- Y3Sc2 in R-3m, (11-20) surface, 3.4 Å film: WC average DOS within approximately ±0.2 eV of the Fermi level 2.849 states/eV per atom
- Ti3MoAl2 in P-3m1, #164, (10-10) surface, 11.6-Å-thick slab: LDA average DOS within approximately ±0.2 eV of the Fermi level 0.761 states/eV per atom
- aluminium diboride (AlB2) in P6/mmm, #191, (10-11) surface, 14.2-Å-thick slab: PBEsol average DOS within approximately ±0.2 eV of the Fermi level 0.087 states/eV per atom
- MgLaNiAl in Cmc21, #36, (110) surface, 7.9-Å-thick slab: HISS+SOC average DOS within approximately ±0.2 eV of the Fermi level 0.501 states/eV per atom
- Ta5Rh in P4/mmm, #123, (110) surface, 4.6-Å-thick slab: r2SCAN average DOS within approximately ±0.2 eV of the Fermi level 1.306 states/eV per atom
- Pd5Zn in P-62m, (10-10) surface, 8.2 Å film: MS-B86bl average DOS within approximately ±0.2 eV of the Fermi level 1.657 states/eV per atom
- CaCuIn2 in Cmcm, (010) surface, 16.0 Å film: PBEsol average DOS within approximately ±0.2 eV of the Fermi level 0.348 states/eV per atom
- MoRu6 in C2/m, #12, (100) surface, 8.4-Å-thick slab: r²SCAN+SOC average DOS within approximately ±0.2 eV of the Fermi level 1.056 states/eV per atom
- PdNiSn4 in P21/c, #14, (010) surface, 10.4-Å-thick slab: HSE03 (remark: doubtful: the cells may differ in a second way, such as a distortion that only some of them made, so their differences needn't come from the stated change) average DOS within approximately ±0.2 eV of the Fermi level 0.306 states/eV per atom
- HfNiGe in Pnma, #62, (100) surface, 9.7-Å-thick slab: r2SCAN average DOS within approximately ±0.2 eV of the Fermi level 0.507 states/eV per atom
- BaZn in Pm-3m, #221, (110) surface, 5.6-Å-thick slab: PBEsol average DOS within approximately ±0.2 eV of the Fermi level 1.267 states/eV per atom
- Pt3Ag2 in R-3m, #166: PBEsol average DOS within approximately ±0.2 eV of the Fermi level 0.841 states/eV per atom
- L12 TiIr3 in Pm-3m, #221, (311) surface, 6.9-Å-thick slab: HSE06 average DOS within approximately ±0.2 eV of the Fermi level 0.574 states/eV per atom
- Nb8Au in I4/mmm, #139, (110) surface, 20.5-Å-thick slab: r2SCAN average DOS within approximately ±0.2 eV of the Fermi level 0.991 states/eV per atom
- MgHfBi in P4/nmm, #129, (100) surface, 4.3-Å-thick slab: r²SCAN+SOC average DOS within approximately ±0.2 eV of the Fermi level 1.212 states/eV per atom
- La2PtPd2 in Immm, #71, (001) surface, 4.0-Å-thick slab: rev-vdW-DF2 average DOS within approximately ±0.2 eV of the Fermi level 1.144 states/eV per atom
- Cu5Zn2Al in I4/mmm, #139: HSE06 average DOS within approximately ±0.2 eV of the Fermi level 0.220 states/eV per atom
- fcc iridium in Fm-3m, #225: LDA average DOS within approximately ±0.2 eV of the Fermi level 0.919 states/eV per atom, mean magnitude of the group velocity on the Fermi surface 7.877 10⁵ m/s
- La2PtSn2 in C2/m, #12, (010) surface, 9.3-Å-thick slab: rev-vdW-DF2 average DOS within approximately ±0.2 eV of the Fermi level 0.908 states/eV per atom
- In2SbTe in P4/mmm, #123, (110) surface, 6.1-Å-thick slab: r2SCAN average DOS within approximately ±0.2 eV of the Fermi level 0.329 states/eV per atom
- CrAg8 in I4/mmm, (001) surface, 8.1 Å film: HSE06 (remark: doubtful) average DOS within approximately ±0.2 eV of the Fermi level 0.257 states/eV per atom, spin polarisation near the Fermi level 5.39 %
- Y2MnGa3 in P63/mmc, #194, (10-10) surface, 4.8-Å-thick slab: HSEsol (remark: doubtful) average DOS within approximately ±0.2 eV of the Fermi level 0.358 states/eV per atom
- Sc4Ga2O in I4/mmm, #139, (100) surface, 8.4-Å-thick slab: r²SCAN+D3(BJ)-ATM average DOS within approximately ±0.2 eV of the Fermi level 0.692 states/eV per atom
- RhNiCu4 in P4/mmm, #123: LDA average DOS within approximately ±0.2 eV of the Fermi level 0.844 states/eV per atom, G_Hill 75.27 GPa, isotropic Young's modulus in the Voigt–Reuss–Hill (VRH) scheme 203.2 GPa, C11 326.2 GPa, C12 156.7 GPa, C13 204.5 GPa
- BaIn3Bi2 in C2/m, #12, (110) surface, 10.6-Å-thick slab: r²SCAN+SOC average DOS within approximately ±0.2 eV of the Fermi level 0.434 states/eV per atom
- BaPdGa in P213, #198, (001) surface, 10.2-Å-thick slab: HSE12 average DOS within approximately ±0.2 eV of the Fermi level 0.378 states/eV per atom
- ordered Hf0.5Ti0.5Te2 in P2/m, #10, isolated sheet, 1L nanosheet: HSE06+D3(BJ) (remark: doubtful) average DOS within approximately ±0.2 eV of the Fermi level 0.201 states/eV per atom
- Ru2Co3 in Immm: PBEsol+SOC average DOS within approximately ±0.2 eV of the Fermi level 1.378 states/eV per atom, maximum local spin moment 1.588 μ_B, magnitude of the largest atomic orbital magnetic moment 0.078 μ_B
- PdAuSn in I4mm, (110) surface, 10.0 Å film: LDA average DOS within approximately ±0.2 eV of the Fermi level 0.285 states/eV per atom
- DyCd2 in P6/mmm, #191: SCAN+rVV10 average DOS within approximately ±0.2 eV of the Fermi level 1.859 states/eV per atom, mean magnitude of the group velocity on the Fermi surface 1.843 10⁵ m/s, spin polarisation near the Fermi level -69.77 %, maximum local spin moment 4.559 μ_B
- CoPdCuSn in P3m1, (11-20) surface, 7.8 Å film: HSE06 average DOS within approximately ±0.2 eV of the Fermi level 0.309 states/eV per atom, spin polarisation near the Fermi level 10.99 %, maximum local spin moment 2.062 μ_B
- Sb5Se5S2 in C2/m, #12, (100) surface, 13.1-Å-thick slab: PBEsol average DOS within approximately ±0.2 eV of the Fermi level 0.215 states/eV per atom